First-principles data

Q: What does r²SCAN+rVV10//rev-vdW-DF2 give for the decomposition of Zn(C2H5)* to Zn* + C2H5* over Ni(111) (remark: this method puts whole depositions too far uphill)?
A: The ΔE_rxn (species adsorbed separately) is 0.02 eV.